First-principles data

1. W$_{3}$Ge$_{2}$Si$_{4}$ (#42), (100) surface plane, thickness t = 9.2 Å: optB86b-vdW (remark: doubtful: it includes the strain energy of another functional's geometry) surface energy γ 2.36 J m⁻²
2. TaV4Mo (F-43m), neutral Ta vacancy, 24-atom cell, from the pure elements: SevenNet-0 (machine-learned potential) formation energy E$_{f}$ 4.21 eV
3. AlIn$_{4}$P$_{3}$As$_{2}$ (#160): PET-OMat-S (machine-learned potential) enthalpy of formation -0.27 eV/atom
4. Mo$_{3}$CrC$_{2}$N$_{2}$ (#164): DFT-PBEsol (remark: doubtful) a-axis lattice constant 2.823 Å, length of lattice vector c 11.00 Å, ρ$_{calc}$ 8.569 g/cc, average distance from each atom to its closest neighbor 2.120 Å, shortest interatomic distance d$_{min}$ 2.071 Å
5. ordered Ge$_{1.5}$Si$_{1.5}$N$_{4}$ (#6), neutral vacant N site (site 7 of 8), 28-site supercell, all Δμ = 0 relative to the elemental phases: DFT-PBE (remark: doubtful: it includes the strain energy of another functional's geometry) formation energy E$_{f}$ 1.91 eV
6. In$_{2}$K$_{3}$Cs$_{9}$As$_{6}$ (#6): r²SCAN+D3(BJ)-ATM electron effective mass 0.23 mₑ
7. AuSbTe$_{2}$ (#160), Co incorporated on the Au sublattice, on 1 of 7 sublattice sites: DFT-PBEsol a-axis lattice constant 4.090 Å, length of lattice vector c 21.54 Å, ⟨d⟩ from the doped site to its 6 NNs 2.512 Å, relative change in volume per atom -1.726 %
8. Zr2NbN3 (P-3m1), (10-10) surface, 11.1 Å film: DFT-PBE work function 3.77 eV
9. ordered In$_{0.5}$Ga$_{0.5}$Te, Ge incorporated on the Ga sublattice in a sheet, x_Ge = 11.1%: HSEsol ionization energy 4.56 eV
10. CuKS$_{2}$ (#63), (100) surface plane, thickness t = 5.4 Å: DFT-PBEsol average distance from each atom to its closest neighbor 2.388 Å, distance between the top and bottom atomic planes of the slab 2.552 Å, shortest interatomic distance d$_{min}$ 2.178 Å
11. Se$_{3}$S (#229): DFT-PBEsol ρ$_{calc}$ 5.479 g/cc, average distance from each atom to its closest neighbor 2.731 Å, a-axis lattice constant 5.463 Å, avg. distance from Se to its 6 NNs 2.731 Å, avg. distance from S to its 6 NNs 2.731 Å
12. MgZnSe2 (P63mc): DFT-PBE relative permittivity ε$_{r}$ (electronic contribution, averaged over directions) 5.883
13. Zn$_{2}$Hg$_{2}$CdTe$_{5}$ (#8): DFT (LDA) (remark: doubtful: the gap is so narrow that the bands may be inverted) electron effective mass 0.02 mₑ
14. SnGe$_{2}$SeTe$_{2}$ (#8), (010) surface plane, thickness t = 8.3 Å: DFT (LDA) ionization energy 4.81 eV
15. InAlSb2 (R3m), neutral Sb vacancy (next to 1 Al and 3 In), 28-atom cell, from the pure elements: DFT-PBEsol (remark: doubtful) formation energy E$_{f}$ 2.00 eV
16. vacancy-ordered double perovskite SnCs$_{2}$Cl$_{6}$, (110) surface plane, thickness t = 14.6 Å: vdW-DF-cx ionization energy 7.08 eV
17. IrPtSi2 (Pmc21), neutral Si vacancy (next to 4 Ir, 2 Pt and 2 Si), 32-atom cell: DFT-PBEsol average outward movement of the atoms coordinating the defect site -0.013 Å, maximum atomic displacement in the host lattice 0.119 Å
18. CuAu-ordered GaAs$_{0.5}$P$_{0.5}$: GFN1-xTB (tight binding) incompressibility 63 GPa
19. Ta$_{3}$Hf$_{3}$BC$_{5}$ (#1), N incorporated on the C sublattice (site 1 of 5), on 1 of 15 sublattice sites: SevenNet-l3i5 (machine-learned potential) energy of substitution -1.13 eV
20. SnMg$_{2}$SiO$_{6}$ (#146), Al incorporated on the Si sublattice, on 1 of 4 sublattice sites: DFT (r2SCAN) total magnetic moment per cell 1 Bohr magnetons, highest spin magnetic moment among all atomic sites 0.064 Bohr magnetons
21. zinc-blende InSb (F-43m): DFT-PBEsol (remark: doubtful) maximum phonon frequency at Γ (simulation cell) 167.6 cm⁻¹
22. Si$_{5}$C$_{3}$Ge$_{2}$ (#8), neutral interstitial Ge, 30-site supercell, all Δμ = 0 relative to the elemental phases: AM05 (remark: doubtful: it includes the strain energy of another functional's geometry) formation energy E$_{f}$ 3.88 eV
23. rutile GeO$_{2}$ (#136), neutral vacant Ge site, biaxial ε$_{∥}$ = -2% on (001), 24 atoms/cell: DFT-PBEsol average outward movement of the atoms coordinating the defect site 0.061 Å, maximum atomic displacement in the host lattice 0.082 Å
24. AlGaP2 (Pmmn), (001) surface, 7.2 Å film: PET-OMAD-S (machine-learned potential) surface energy γ 0.71 J m⁻²